At the GGA-PBEsol level, Cu2CrSiSe4 (Pmn21) (+3.6% biaxial strain in the (100) plane, other dimensions held) shows a magnetization M of 0.50 Bohr magnetons per atom.
At the OFR2 level, V6Hf2SiGe3 (#5) shows an electronic DOS in a window of about ±0.4 eV centered on the Fermi energy of 0.856 states/eV per atom.
At the MACE-MPA-0 (machine-learned potential) level, PtCoMnMg (#216) (constrained to the MgMnRhPt lattice) shows a polycrystalline shear modulus in the Voigt-Reuss-Hill approximation of 39.01 GPa, a Hill Young's modulus E_H of 104.1 GPa, a second-order elastic constant C11 of 116.8 GPa, a second-order elastic constant C12 of 99.04 GPa, a second-order elastic constant C44 of 91.81 GPa and a Poisson's ratio (Voigt–Reuss–Hill average) of 0.335.
At the r²SCAN+rVV10 level, FeBaS2O8 (#164) (+1.5% [0001] uniaxial strain) shows a largest single-site spin moment (m_max) of 3.611 μB.